Calculated properties

tetragonal Pb$_4$PtSe$_2$Te$_3$ in #107 / PET-OMat-S (machine-learned potential) (remark: without LO-TO splitting) / highest optical phonon frequency at Γ 170 1/cm
monoclinic Fe$_2$IrMn$_3$Si$_6$ in #12 / SevenNet-0 (machine-learned potential) (remark: without LO-TO splitting) / highest optical phonon frequency at Γ 363 1/cm
cubic BiO$_6$Pb$_2$Sc in #225 / SevenNet-0 (machine-learned potential) (remark: without LO-TO splitting) / highest optical phonon frequency at Γ 772 1/cm
CrVCo4Al2 in R-3m / PET-OMat-S (machine-learned potential) (remark: without LO-TO splitting) / highest optical phonon frequency at Γ 351 1/cm
tetragonal ordered NiWSi$_{1.5}$Ge$_{0.5}$ in #99 / MACE-MPA-0 (machine-learned potential) (remark: without LO-TO splitting) / highest optical phonon frequency at Γ 296 1/cm
trigonal C$_2$CrMo$_2$N$_2$Nb in #164 / MACE-MPA-0 (machine-learned potential) (remark: without LO-TO splitting) / highest optical phonon frequency at Γ 683 1/cm
tetragonal Ba$_4$Hf$_3$Se$_{10}$ in #139 / PET-MAD-S 1.6 (machine-learned potential) (remark: without LO-TO splitting) / highest optical phonon frequency at Γ 238 1/cm
Al5NAs2Sb2 in R3m / MACE-MPA-0 (machine-learned potential) (remark: without LO-TO splitting) / highest optical phonon frequency at Γ 648 1/cm
orthorhombic Ag$_3$Ga$_2$Ni$_3$ in #47 / MACE-MPA-0 (machine-learned potential) (remark: without LO-TO splitting) / highest optical phonon frequency at Γ 211 1/cm
Co5NiCu in I4mm / EAM (force field) (remark: without LO-TO splitting) / highest optical phonon frequency at Γ 308 1/cm
Sc5Ga3N8 in C222 / PET-OMat-S (machine-learned potential) (remark: without LO-TO splitting) / highest optical phonon frequency at Γ 653 1/cm
cubic ordered V$_3$Sn$_{0.5}$Ge$_{0.5}$ in #200 / DFT-HSE06 (remark: without LO-TO splitting) / highest optical phonon frequency at Γ 285 1/cm
hexagonal ordered Co$_3$Al$_{0.5}$Ga$_{0.5}$Si$_2$ in #191 / PET-OMat-S (machine-learned potential) (remark: without LO-TO splitting) / highest optical phonon frequency at Γ 470 1/cm
monoclinic Cu$_2$La$_3$Sn$_4$ in #12 / DFT-PBEsol (remark: without LO-TO splitting) / highest optical phonon frequency at Γ 234 1/cm
Ag2PdO2 in Immm, +2% biaxial strain in the (010) plane, other dimensions held / DFT-r2SCAN (remark: without LO-TO splitting) / highest optical phonon frequency at Γ 470 1/cm
PbSiO3 in P2/c / DFT-r2SCAN (remark: without LO-TO splitting) / highest optical phonon frequency at Γ 1117 1/cm